{"compound": "amorphous In-Zn oxide (In:Zn = 5:1)", "system": "O atom (neighbours In at 2.07 Å (which has 6 O), In at 2.07 Å (6 O), In at 2.15 Å (6 O)), defect-free, quenched sample 2, 1 eV broadening, energy scale calibrated to ZnO's measured peak", "method": "r²SCAN with half a core hole", "remark": "not checked against measurements; a learned potential made the glass", "peak cross-section of the O K-edge absorption (1st of 4 peaks) [Mb]": 1.31, "peak cross-section of the O K-edge absorption (2nd of 4 peaks) [Mb]": 0.82, "peak cross-section of the O K-edge absorption (3rd of 4 peaks) [Mb]": 0.47, "peak cross-section of the O K-edge absorption (4th of 4 peaks) [Mb]": 0.38}
{"compound": "amorphous In-Ga-Zn-O (In:Ga:Zn = 10:1:1)", "system": "O atom (neighbours In at 2.11 Å (which has 5 O), In at 2.15 Å (6 O), In at 2.23 Å (4 O), In at 2.38 Å (6 O); 1.89 Å from the defect) at an O vacancy (charge 0; the missing O was bonded to 3 In; nearest metals In at 2.1 Å, In at 2.2 Å, In at 2.8 Å, In at 3.6 Å and In at 3.6 Å), broadening = 1 eV, energy calibrated to expt. ZnO peak", "method": "r²SCAN with a full core hole", "remark": "not checked against measurements; a learned potential made the glass; it may ionize in a larger cell; includes a lasting rearrangement of the glass", "peak cross-section of the O K-edge absorption (1st of 2 peaks) [Mb]": 0.99, "peak cross-section of the O K-edge absorption (2nd of 2 peaks) [Mb]": 0.79}